DFT (PBEsol) gives hexagonal TbH$_3$O$_3$ a cell parameter a of 6.284 Å, a c-axis lattice parameter of 3.508 Å, a ρ of 5.813 g/cm^3, a mean nearest-neighbor separation of 1.180 Å and a min. internuclear distance of 0.976 Å. In the lab, it shows a = 6.28, c = 3.57 Å (hexagonal) and a density of 5660 kg/m³ (hexagonal).
DFT (r2SCAN) gives Zr$_\text{Ta}$ in TaW$_4$Mo in P2$_1$/m (substitution level 1/4) a cell parameter a of 5.520 Å, a lattice parameter b of 4.510 Å, a c-axis lattice parameter of 7.838 Å, an average of the 8 shortest interatomic distances from the doping site of 2.804 Å and a change in average atomic volume of 0.685 %.
hybrid DFT (HSE06) predicts that ScGa$_4$AlN$_6$ in P3m1 has a cell parameter a of 3.218 Å and a c-axis lattice parameter of 15.66 Å.
DFT (r2SCAN) predicts that CdSiP2 in I-42d has a cell parameter a of 5.693 Å and a c-axis lattice parameter of 10.48 Å. Experimentally, it has a = 5.678 Å.
DFT (PBEsol) gives Cd$_\text{Al}$ in TiFe$_2$Al in P4/mmm (12.5% Cd doping) a cell parameter a of 4.054 Å, a c-axis lattice parameter of 2.945 Å, an average of the 8 shortest interatomic distances from the doping site of 2.554 Å and a change in average atomic volume of 1.577 %.
DFT (r2SCAN) predicts that TaW$_5$Mo$_2$ in I4/mmm has a cell parameter a of 6.356 Å and a c-axis lattice parameter of 6.356 Å.
DFT (r2SCAN) predicts that Pt substituting for Ni in CoPd2Ni in P-6m2 (1 in 9) has a cell parameter a of 2.678 Å, a c-axis lattice parameter of 8.547 Å, an average of the 12 shortest interatomic distances from the doping site of 2.707 Å and a change in average atomic volume of 0.964 %.
DFT (PBEsol) gives PtCuPS$_2$ in Cmc2$_1$ a cell parameter a of 3.680 Å, a lattice parameter b of 15.50 Å and a c-axis lattice parameter of 5.693 Å.
DFT (r2SCAN) predicts that Mg$_5$CuNi$_2$O$_8$ in P4/mmm (remark: doubtful) has a cell parameter a of 4.193 Å and a c-axis lattice parameter of 8.361 Å.
DFT (PBEsol) gives SrBi$_2$O$_6$ in P6$_3$/mcm a cell parameter a of 5.547 Å, a c-axis lattice parameter of 10.89 Å, a ρ of 6.884 g/cm^3, a mean nearest-neighbor separation of 2.167 Å and a min. internuclear distance of 2.118 Å.
hybrid DFT (HSE06) gives KHI$_2$ in I4/mcm a cell parameter a of 8.071 Å, a c-axis lattice parameter of 8.873 Å, a ρ of 3.378 g/cm^3, a mean nearest-neighbor separation of 2.363 Å and a min. internuclear distance of 1.905 Å.
DFT (r2SCAN) gives Se$_\text{Te}$ (site 2 of 2) in Sn$_2$AsTe in P$\bar{3}$m1 (substitution level 1/9) a cell parameter a of 4.203 Å, a c-axis lattice parameter of 21.59 Å, an average of the 6 shortest interatomic distances from the doping site of 3.103 Å and a change in average atomic volume of -0.630 %.